Computed values

rev-vdW-DF2 gives the band of the bend of OH bonded to Hf and Si (mixed with the Si-O stretch of O bonded to Hf and Si; one mode per cell) at the reacting site after the step O-HfCl2(OH)* + H2O → O-HfCl(OH)2* + HCl (earlier: HfCl4 binds at O-H and loses Cl as HCl, then H2O replaces the grafted group's Cl with OH, releasing HCl) on α-cristobalite SiO2(101) surface with 4.9 single silanol groups per nm² (in-plane cell area of 1.6 nm²) (remark: not checked against measurements; the product may have lower forms) an IR intensity per cell with the field normal to the surface of 270 km/mol.